DFT results

Q: What does ωB97M-V//r2SCAN+rVV10 give for the reaction O-H* + HfCl4 → O-HfCl3* + HCl at a full inhibitor layer of 1,3-diisopropylimidazol-2-ylidene (bound by IiPr + H* → C9H17N2*; 0.7 per nm²) on non-crystalline SiO2 with 4.1 surface OH groups per square nanometer (1.45 nm² cell) (remark: not checked against measurements; one patch of a glass that a learned potential made; the slab has a lower form)?
A: The transition-state energy (relative to the separated reactants) is -1.44 eV, the activation barrier (from the adsorbed state) is 1.24 eV, the shift of the transition-state energy by the inhibitor (inhibited less uninhibited surface, each at its best site) is -0.73 eV, the reaction energy (from the separated reactants to the adsorbed products) is -2.34 eV and the reaction energy (from the separated reactants to the separated products) is -2.01 eV.